Formula & Symmetry & Theory & Result \\
\hline
(001)-oriented Hf3As surface & C2/c & DFT-r2SCAN & surface formation energy 1.83 J/m² \\
BaSrCaMoO6 & F-43m & DFT-HSE06 & theoretical smallest direct band-gap energy Eg,dir 3.51 eV \\
(012)-oriented MoRuP surface & Pnma & DFT-r2SCAN & surface formation energy 2.35 J/m² \\
InTi3N2 & P6_3/mmc & DFT-r2SCAN & surface energy for the energetically favored orientation and termination 1.58 J/m²; work function of the most stable termination of the lowest-energy surface 3.55 eV \\